Computed values

MgTaPd2 (P4/mmm) by DFT (r2SCAN) => colour CIELAB (L*) 82, colour CIELAB (a*) -5, colour CIELAB (b*) 15, colour CIELAB (C*) 16
NiFeV2 (P4/mmm, No. 123) by DFT (r2SCAN) => states at the Fermi level per eV per atom of its element (V 3d) 1.26, states at the Fermi level per eV per atom of its element (Fe 3d) 0.50, states at the Fermi level per eV per atom of its element (Ni 3d) 0.56
RhCu2F6 (Pnnm, No. 58) by hybrid DFT (HSE06) => sizes of the largest moments within atomic spheres (Cu) 0.46 μB
SiAsCl (R3m, No. 160) by r²SCAN with spin–orbit coupling => r2SCAN gap with the coupling 2.19 eV
RbCrSnS4 (Pm) by r²SCAN+rVV10 => electrons per atom (filled shells, Rb 4p) 6.0, band centre from the valence band top (filled shells, Rb 4p) -10.54 eV, electrons per atom (filled shells, Cr 3d) 4.6, band centre from the valence band top (filled shells, Cr 3d) -1.68 eV, electrons per atom (filled shells, Sn 5s) 1.2, band centre from the valence band top (filled shells, Sn 5s) -7.71 eV
PuTh2Sr3As6 (C2/m, No. 12) by r²SCAN+rVV10 => energy of formation -1.5 eV per atom
In2PtPd3 (Cmmm, No. 65) by DFT (r2SCAN) => volume 17 Å³ per atom
PtNi6Cr2 (C2/m, No. 12) by DFT (r2SCAN) => field gradient Vzz (Cr) 1.33 ×10²¹ V/m², field gradient's asymmetry (Cr) 0.44, quadrupole coupling size (Cr) 4.83 MHz, highest NQR line (Cr) 2.49 MHz